PBEsol run on Li2PtSb (F-43m) finished: near-Fermi-level density of states (DOS, window half-width ≈ 0.2 eV) = 0.298 states/eV per atom, Fermi-surface average of vF = 8.331 10⁵ m/s, direction-averaged Drude plasma frequency = 6.112 eV, bulk resistivity × MFP, directional mean = 11.54 10⁻¹⁶ Ω m²
LDA run on Se (Pm-3m), started as Pm-3m finished: near-Fermi-level density of states (DOS, window half-width ≈ 0.2 eV) = 0.468 states/eV per atom, Fermi-surface average of vF = 16.64 10⁵ m/s
LDA run on Cd2BiBr (P3m1) finished: near-Fermi-level density of states (DOS, window half-width ≈ 0.2 eV) = 0.196 states/eV per atom, Fermi-surface average of vF = 4.419 10⁵ m/s
PBE+SOC run on cubic fluorite SnO2 (remark: doubtful) finished: near-Fermi-level density of states (DOS, window half-width ≈ 0.2 eV) = 0.013 states/eV per atom
PBEsol run on InTaO2 (R-3m), at 10 GPa finished: near-Fermi-level density of states (DOS, window half-width ≈ 0.2 eV) = 0.315 states/eV per atom, Fermi-surface average of vF = 7.009 10⁵ m/s
LDA run on Fe2PCl (#99), +1% axial strain in the [110] direction finished: near-Fermi-level density of states (DOS, window half-width ≈ 0.2 eV) = 0.759 states/eV per atom, Fermi-surface average of vF = 2.287 10⁵ m/s, electron spin polarization in an energy window around EF = -28.11 %, largest local magnetic moment (spin contribution) = 2.010 μB
PBEsol run on AuGa2 (Fm-3m) finished: near-Fermi-level density of states (DOS, window half-width ≈ 0.2 eV) = 0.307 states/eV per atom, Fermi-surface average of vF = 11.17 10⁵ m/s, isotropic shear modulus μ (Hill approximation) = 18.85 GPa, Young's modulus (Voigt–Reuss–Hill average) = 52.76 GPa, c11 = 102.6 GPa, c12 = 79.55 GPa
r²SCAN run on SnNi2Sc2 (#127) finished: near-Fermi-level density of states (DOS, window half-width ≈ 0.2 eV) = 0.645 states/eV per atom
PBEsol run on Co2IrTa (#123), at p = 5 GPa finished: near-Fermi-level density of states (DOS, window half-width ≈ 0.2 eV) = 0.794 states/eV per atom, Fermi-surface average of vF = 3.185 10⁵ m/s
PBE run on Mn5FeSn2 (Amm2), +2% uniaxial strain along [010] finished: near-Fermi-level density of states (DOS, window half-width ≈ 0.2 eV) = 0.807 states/eV per atom, electron spin polarization in an energy window around EF = 3.66 %, largest local magnetic moment (spin contribution) = 1.876 μB
revPBE run on VTiGe2 (#25), sheared by +2.25% between the [001] and [010] axes finished: near-Fermi-level density of states (DOS, window half-width ≈ 0.2 eV) = 0.666 states/eV per atom, Fermi-surface average of vF = 3.925 10⁵ m/s
PBE run on Ti3Hf2N5 (#139) finished: near-Fermi-level density of states (DOS, window half-width ≈ 0.2 eV) = 0.384 states/eV per atom
PBE run on Pd2Au3Cu2Si3 (P2/m), +1.6% uniaxial strain along [010] (remark: doubtful: the k-mesh, or the interpolation on it, may be too coarse) finished: near-Fermi-level density of states (DOS, window half-width ≈ 0.2 eV) = 0.313 states/eV per atom
r²SCAN run on Cu3Ga (Pm-3m) finished: near-Fermi-level density of states (DOS, window half-width ≈ 0.2 eV) = 0.277 states/eV per atom, Fermi-surface average of vF = 11.39 10⁵ m/s
PBE run on BaSrRu2O6 (Amm2), -0.75% biaxial strain in the (100) plane finished: near-Fermi-level density of states (DOS, window half-width ≈ 0.2 eV) = 0.618 states/eV per atom, electron spin polarization in an energy window around EF = -8.61 %, largest local magnetic moment (spin contribution) = 0.276 μB, ΔE vs. the undeformed cell = 1.446 meV atom⁻¹, average in-plane stress (tensile positive) = -2.160 GPa
rev-vdW-DF2 run on V2Hf3N5 (#166), +3% biaxial (0001) strain at constant perpendicular cell length finished: near-Fermi-level density of states (DOS, window half-width ≈ 0.2 eV) = 0.548 states/eV per atom
LDA run on NiPtFe6 (#123) finished: near-Fermi-level density of states (DOS, window half-width ≈ 0.2 eV) = 1.027 states/eV per atom, electron spin polarization in an energy window around EF = -55.79 %, largest local magnetic moment (spin contribution) = 2.653 μB
PBE run on Mo2TaTi (#123) finished: near-Fermi-level density of states (DOS, window half-width ≈ 0.2 eV) = 1.274 states/eV per atom, Fermi-surface average of vF = 4.370 10⁵ m/s, isotropic shear modulus μ (Hill approximation) = 34.67 GPa, Young's modulus (Voigt–Reuss–Hill average) = 98.22 GPa, c11 = 274.8 GPa, c12 = 157.7 GPa
r²SCAN run on NiCoFe4 (#38), sheared by +2.25% between the [010] and [100] axes finished: near-Fermi-level density of states (DOS, window half-width ≈ 0.2 eV) = 0.682 states/eV per atom, electron spin polarization in an energy window around EF = -59.11 %, largest local magnetic moment (spin contribution) = 3.053 μB
PBEsol+SOC run on ScHfMg2Ca2Ge4 (#38), +1.6% biaxial (001) strain at constant perpendicular cell length finished: near-Fermi-level density of states (DOS, window half-width ≈ 0.2 eV) = 0.363 states/eV per atom
r²SCAN run on Ti2CN (#166), +3% biaxial strain parallel to (0001) finished: near-Fermi-level density of states (DOS, window half-width ≈ 0.2 eV) = 0.313 states/eV per atom, Fermi-surface average of vF = 6.127 10⁵ m/s
PBEsol run on Mo2W2NbTa (#38), +1.6% biaxial strain parallel to (100) finished: near-Fermi-level density of states (DOS, window half-width ≈ 0.2 eV) = 0.491 states/eV per atom, ΔE vs. the undeformed cell = 11.87 meV atom⁻¹, average in-plane stress (tensile positive) = 7.427 GPa
PBEsol+U run on MoVSr2O6 (#225) (remark: not the ground state; doubtful) finished: near-Fermi-level density of states (DOS, window half-width ≈ 0.2 eV) = 0.358 states/eV per atom
PBE run on Cu3Ni (#166) finished: near-Fermi-level density of states (DOS, window half-width ≈ 0.2 eV) = 0.508 states/eV per atom, Fermi-surface average of vF = 5.546 10⁵ m/s, electron spin polarization in an energy window around EF = -9.14 %, largest local magnetic moment (spin contribution) = 0.187 μB